Computed values

When Hf0.25Zr0.75O2:Ga (Pca2₁, 12.5% cation-site substitution, 3.12% of O sites vacant for charge balance) (stress-free, one quasi-random Zr21Hf7Ga4O62 cell, uniform polarization reversal with oxygen crossing the cation planes, through Pbcm) is calculated with r²SCAN (remark: the same calculation in r2SCAN+rVV10 missed its lab check; the polar phase is strongly distorted; includes an atom's hop to another site; real films switch at far lower fields), the intrinsic E_c from the steepest slope of the path (forward) is 17.6 MV/cm and the theoretical intrinsic coercivity from the steepest slope of the polarization-reversal path, backward is 13.9 MV/cm.

When wurtzite AlN with Ga on 4.17% of the cation sites and Y on 4.17% of the cation sites (stress-free, one quasi-random Al44Ga2Y2N48 cell, uniform polarization reversal through the layered hexagonal structure) is calculated with r2SCAN+rVV10 (remark: this method missed its lab check; real films switch at far lower fields), the intrinsic E_c from the steepest slope of the path (forward) is 31.8 MV/cm and the theoretical intrinsic coercivity from the steepest slope of the polarization-reversal path, backward is 31.8 MV/cm.

When polar Pca2₁ ZrO2 with cation-site fractions of 6.25% Ba and 12.5% Nb (stress-free, one quasi-random Zr26Nb4Ba2O64 cell, uniform polarization reversal through the tetragonal structure) is calculated with r2SCAN+rVV10 (remark: this method missed its lab check; real films switch at far lower fields), the intrinsic E_c from the steepest slope of the path (forward) is 10.1 MV/cm and the theoretical intrinsic coercivity from the steepest slope of the polarization-reversal path, backward is 9.9 MV/cm.

We ran DFT-LDA on wurtzite AlN alloyed with Mg and Ti at 8.33% and 8.33% of the cation sites, respectively ((0001) film at -1% biaxial strain, one quasi-random Al40Mg4Ti4N48 cell, uniform polarization reversal through the layered hexagonal structure) (remark: the same calculation in r2SCAN+rVV10 missed its lab check; real films switch at far lower fields) and found that its intrinsic E_c from the steepest slope of the path (forward) is 33.2 MV/cm and its theoretical intrinsic coercivity from the steepest slope of the polarization-reversal path, backward is 31.9 MV/cm.

We ran r2SCAN+rVV10 on polar orthorhombic (Pca21) HfO2 with Y on 6.25% of the cation sites and compensating vacancies on 1.56% of the O sites ((111) film at -1% biaxial strain, one quasi-random Hf30Y2O63 cell, uniform polarization reversal with oxygen crossing the cation planes, through Pbcm) (remark: this method missed its lab check; real films switch at far lower fields) and found that its intrinsic E_c from the steepest slope of the path (forward) is 18.3 MV/cm and its theoretical intrinsic coercivity from the steepest slope of the polarization-reversal path, backward is 17.5 MV/cm.

When Hf0.5Zr0.5O2:Sr (Pca2₁, 3.12% cation-site substitution, 1.56% of O sites vacant for charge balance) ((001) film at -1% biaxial strain, one quasi-random Zr16Hf15SrO63 cell, uniform polarization reversal through the tetragonal structure) is calculated with GGA-PBEsol (remark: the same calculation in r2SCAN+rVV10 missed its lab check; real films switch at far lower fields), the intrinsic E_c from the steepest slope of the path (forward) is 10.3 MV/cm and the theoretical intrinsic coercivity from the steepest slope of the polarization-reversal path, backward is 6.9 MV/cm.

We ran GGA-PBEsol on Sn-substituted Pca2₁ ZrO2, 6.25% of cation sites ((001) film at -2% biaxial strain, one quasi-random Zr30Sn2O64 cell, uniform polarization reversal through the tetragonal structure) (remark: the same calculation in r2SCAN+rVV10 missed its lab check; real films switch at far lower fields) and found that its intrinsic E_c from the steepest slope of the path (forward) is 10.7 MV/cm and its theoretical intrinsic coercivity from the steepest slope of the polarization-reversal path, backward is 11.1 MV/cm.

We ran r²SCAN on Lu-substituted wurtzite GaN (33.3% cation-site substitution) ((0001) film at 0% biaxial strain, one quasi-random Ga32Lu16N48 cell, uniform polarization reversal through the layered hexagonal structure) (remark: the same calculation in r2SCAN+rVV10 missed its lab check; real films switch at far lower fields) and found that its intrinsic E_c from the steepest slope of the path (forward) is 28.2 MV/cm and its theoretical intrinsic coercivity from the steepest slope of the polarization-reversal path, backward is 28.4 MV/cm.